{"formula": "Ba3O2(O2)", "sg": "Imm2, No. 44", "xc": "r2SCAN meta-GGA", "maximum thickness-extensional electromechanical coupling k_t² [%]": 5.8, "largest d_33 over all crystal orientations [pC/N]": 10.9, "e_33,max [C/m²]": 1.03, "largest thin-film transverse piezoelectric coefficient e31,f [C/m²]": 0.53, "largest g_33 over all crystal orientations [mV m/N]": 67.5, "maximum piezoelectric energy-harvesting FOM (e31,f)²/(ε_0ε_r) [GPa]": 1.7}